Calculated properties

compound	symmetry	functional	refractive index extrapolated to infinite wavelength	high-frequency dielectric constant ε_∞	refractive index at 589 nm	double refraction at long wavelengths	birefringence (λ = 589 nm)	Abbe's number
Na2BaPbBr6	R3	r2SCAN shifted to the HSE06 gap + spin-orbit coupling	1.88	3.53	1.95	0.029	0.034	17